Computed values

According to r2SCAN+rVV10, CrNb2SiO10 (P-4) has a density of 4.11 g/cm³, an energy above competing phases of 44 meV/atom and a cohesive energy of 6.18 eV/atom.
At the r2SCAN meta-GGA level, Ta18Ru7 (I4/mmm) shows a formation energy of -0.28 eV per atom.
At the r2SCAN meta-GGA level, tetragonal RbTa9C9 (P4/mmm) shows a shear modulus of 98 GPa and a Young's modulus of 253 GPa.
According to r2SCAN+rVV10, the (001) surface of Cs2MgCd2Te4 (Ibam) has an ionization potential of 3.09 eV.
When Ir3Si (I4/mcm) is measured, the formation enthalpy is -36.7 kcal/mol (298 K). At the r2SCAN meta-GGA level, tetragonal Ir3Si (P4/mbm) (no spin) shows a formation energy of -0.39 eV per atom.
According to r2SCAN+rVV10, EuAg15CdIn15Se16S16 (P1) (remark: the magnetic order is undecided) has a largest atomic moment of 6.75 μB, a magnetisation of 0.05 T and a lead of parallel spins over the best other order of 0.0 meV per magnetic atom.
At the HSE06 hybrid DFT level, triclinic LiMgSn2Ta3WO16 (P1) shows a calculated band gap of 4.20 eV.
At the r2SCANh level, tetragonal ThAgAsO (P4/nmm) shows a calculated least direct gap of 0.89 eV, a density of 9.77 g/cm³ and an energy above competing phases of -26 meV/atom.
According to r2SCAN meta-GGA, CaYNi4Si4 (Cmmm) has a formation energy of -0.76 eV per atom.
At the r2SCAN meta-GGA level, CaScMg7Sn (Cmcm) shows a formation energy of -0.19 eV per atom.
At the r2SCAN+rVV10 level, PbFCl-type ZrOS shows a net magnetic moment of 0.00 μB per atom.
According to r2SCAN meta-GGA, cubic AlZr6N8 (Fm-3m) has a formation energy of -1.79 eV per atom.
At the r2SCAN meta-GGA level, monoclinic Al2GeO5 (C2/c) shows a formation energy of -2.73 eV per atom.
At the r2SCAN+rVV10 level, a (10-14)-oriented rhombohedral CsNdTe2 surface (R-3m) shows a surface energy of 0.36 J/m².
According to r2SCAN meta-GGA, the (111) surface of Nb2B (I4/mcm) has a surface energy of 3.04 J/m².
At the DD-RSH-CAM with spin-orbit coupling level, cubic Cs2AgLaCl6 (Fm-3m) shows a calculated band gap of 7.26 eV.
According to r2SCAN+rVV10, Hf3TiGe7TcF32 (Cm) has a calculated band gap of 2.05 eV.
According to HSE06 hybrid DFT, cubic La3SbTe3 (P213) has a calculated band gap of 1.10 eV.
At the r2SCAN meta-GGA level, orthorhombic Mn5Co6Si (Immm) shows a net magnetic moment of 1.75 μB per atom.
According to r2SCAN meta-GGA, orthorhombic ThCo5P3H (Cmcm) has a density of 8.70 g/cm³, an energy above competing phases of 43 meV/atom, a cohesive energy of 4.84 eV/atom and a states at Fermi level of 0.39 per eV per atom.
At the r2SCAN+rVV10 level, cristobalite-type PON (I212121) shows a hole self-trapping energy of 0.42 eV and a depth of the self-trapped hole's level of 1.34 eV.
According to r2SCAN meta-GGA, trigonal Ni5Cu10BN (P3m1) has a formation energy of -0.07 eV per atom.
According to r2SCAN meta-GGA, a neutral oxygen-site vacancy in rhombohedral Ag7Nb8O24 (R3) has a change of the net moment by a vacancy of -1.58 μB.
According to r2SCAN meta-GGA, GaNb3O9 (Pc) has a calculated band gap of 3.21 eV.